Calculated properties

r2SCAN+D4 predicts that Sc₂(CN₂)₃ (space group C2/m) has a volume per atom of 13 A^3/atom.

r2SCAN predicts that ZnGa2GeN4 (space group I-42m) has a volume per atom of 11 A^3/atom.

HSE06+D3 predicts that AlNS2Cl6 (space group Imm2) has a volume per atom of 30 A^3/atom.

r2SCAN predicts that KTl(SeH)₂ (space group I4/m) has a larger of the average electron and hole effective masses of 0.85 m_0.